Calculated properties

ordered AlP0.5As0.5 [R3m], neutral antisite Al on the As sublattice, under +1.2% of biaxial strain in the (0001) plane ({111} on the underlying cubic axes), 28-atom cell / r2SCAN / cell spin magnetic moment 2 Bohr magnetons / largest local spin magnetic moment μ_spin 0.186 Bohr magnetons
(001) beta-gallium sesquioxide surface, 11.4 Å film / HSE06@PBE / computed band gap 2.6 eV; vs experiment: bulk Ga2O3 (β, C2/m): optical gap 4.7 eV (single crystal, (001) face, UV transmission)
ordered In0.875Al0.125N [P-42m], neutral N vacancy defect (next to 1 Al), 32-atom cell, from the pure elements / PBE / defect formation energy 1.6 eV
(11-20) Ga2InSbAs2 surface [P3m1], 8.4 Å film / LDA / surface energy per unit area 0.6 J/m^2
Sb4SeSTe4 [Pm] / r2SCAN / largest normal-mode wavenumber at the simulation cell's Brillouin-zone center 265.9 cm⁻¹ / energy of mixing ΔE_mix (reference states: Sb2SeTe2 and Sb2STe2, both in space group P21/m) 0.585 meV/atom
ordered In0.5Al0.5P [P-4m2], Sn-on-Al substitution, 1 in 8 / PBE+D3(BJ) (remark: doubtful: it includes the strain energy of another functional's geometry) / substitution energy 2.0 eV
CSi3 [P3m1], neutral Si vacancy defect (next to 1 C), 36-atom cell / GFN1-xTB (tight binding) / N(E) within ~0.4 eV of E_F 0.144 states/eV per atom
NaCl-type gallium mononitride, neutral N vacancy defect, 32-atom cell / PBE / mean radial shift ⟨Δr⟩ of the defect's first neighbours (negative if inward) 0.027 Å / largest displacement of a host atom 0.027 Å
(110) δ-titanium(III) nitride surface, 13.4 Å film / MEAM (force field) / surface energy per unit area 2.5 J/m^2
ordered InCl0.5Br0.5 [Amm2] / rev-vdW-DF2 / average volume per atom 31 A^3/atom
CdHgS2 [P-4m2], Au substituting for Cd, 1 in 8 / r2SCAN / substitution energy 2.5 eV
(001) iron monosulfide surface [Pnma], 11.1 Å film / PBE (remark: doubtful) / surface energy per unit area 0.4 J/m^2
Y2Sc3AlIn2N8 [Pmm2] / PET-OMat-S (machine-learned potential) / average volume per atom 12 A^3/atom
rutile-type palladium difluoride / PBEsol / computed band gap 0.0 eV
delafossite LaCuO2 [R-3m], (11-20) surface, 3.9 Å film / r2SCAN / average distance from each atom to its closest neighbor 1.896 Å / film thickness measured between the outermost atomic centers 1.749 Å / shortest interatomic distance 1.781 Å
(110) chalcopyrite copper indium selenide surface [I-42d], 6.1 Å film / PET-OMat-S (machine-learned potential) / surface energy per unit area 0.3 J/m^2